formula & space group & theory & result \\
\hline
C$_{13}$H$_{15}$Cl$_2$NO$_2$ & No. 2 & r2SCAN+rVV10 & average atomic basin volume of carbon from Bader analysis 10.5 Å³; average atomic basin volume of hydrogen from Bader analysis 4.8 Å³; average atomic basin volume of oxygen from Bader analysis 20.5 Å³; average atomic basin volume of nitrogen from Bader analysis 13.4 Å³; average atomic basin volume of chlorine from Bader analysis 31.8 Å³ \\
C$_4$H$_8$N$_2$NiO$_6$ & No. 14 & r2SCAN+U+rVV10 & average electron effective mass 6.30 m_e \\
Y$_2$PdTe$_3$ & No. 62 & r2SCAN+rVV10 & effective mass of electrons along the crystallographic c axis 0.48 m_e; electron effective mass along the b axis 0.72 m_e; conduction-band effective mass along a 0.81 m_e \\
Ca$_2$MgMn$_2$O$_8$·2H$_2$O & No. 2 & r2SCAN+U & Curie–Weiss temperature 0.057 K \\